Computed values

crystal; symmetry; system; functional; result
(0001) Ti3Pb surface; P63/mmc; film thickness 9.5 Å; DFT-PBEsol; density of states within about 0.2 eV of the Fermi level 1.552 states/eV per atom
B2 TiZn; Pm-3m; -; MACE-MPA-0 (machine-learned potential); volume 15.5 Å³/atom
(11-20) TaNbC2 surface; R-3m; film thickness 4.8 Å; DFT-PBE; surface energy 3.30 J/m2
TaNbP2; Pc; -; LAK; volume 16.2 Å³/atom